Calculated properties

Crystal; Space group; Case; Functional; Result
Sn6Ge5Si; P3m1; Sb replacing Sn (site 4 of 6), 1 in 24; r2SCAN+D3(BJ); energy of substitution 0.19 eV
antiperovskite Sr3GeO; Pnma; (100) surface, 14.2 Å film; PBEsol; ionization potential (IP) 1.89 eV
Ti3Cu3O; Fd-3m; Se substituting for O, 1 in 4; PBEsol; mean density of states in a window of roughly ±0.4 eV centred on EF 0.918 states/eV per atom
Ba3CaFe2O9; P-3m1; -; r2SCAN+rVV10; "calculated largest Eg near the Fermi energy 1.243 eV; calculated electronic gap between occupied and empty levels 1.243 eV"
LuCoH3; Cmcm; (100) surface, 5.3 Å film; r2SCAN+rVV10; magnetic moment per atom 0.28 μB per atom
PbGe2Br6; C2/m; nanosheet, 1 layer; LDA; hole effective mass (harmonic mean over directions) 1.461 m0
In3Al5N6P2; P3m1; -; PBEsol; mean density of states in a window of roughly ±0.4 eV centred on EF 0.069 states/eV per atom
Ti6Rh7Al16; Fm-3m; Hf replacing Ti, 1 in 6; HSE12s; mean density of states in a window of roughly ±0.4 eV centred on EF 0.414 states/eV per atom